Computed values

## AgAu₂SnTe₄ (I4̄2m)
r2SCAN+rVV10 results
ε2^inter(0.5 eV): 2.8
ε2^inter(0.75 eV): 6.9
ε2^inter(1 eV): 14
ε2^inter(1.25 eV): 9.9
ε2^inter(1.5 eV): 8.3
ε2^inter(2 eV): 5.0

## ScHfAu₂Ga₂ (P6̄m2)
r2SCAN meta-GGA results
ε2^inter(0.5 eV): 28
ε2^inter(0.75 eV): 29
ε2^inter(1 eV): 23
ε2^inter(1.25 eV): 21
ε2^inter(1.5 eV): 16
ε2^inter(2 eV): 23